Simulation summary

* Pt3NiCuAl3 intermetallic (space group R3), neutral Pt-on-Ni antisite (Pt_Ni), relative to the pure elements, supercell of 32 atoms: MACE-MPA-0 (machine-learned potential) formation energy E_f -0.87 eV
* TiHf2S2Se4 (space group P-3m1), vanadium replacing Hf, 1 out of 8: PET-OMat-S (machine-learned potential) (remark: doubtful: it includes the strain energy of another functional's geometry) energy of substitution 2.24 eV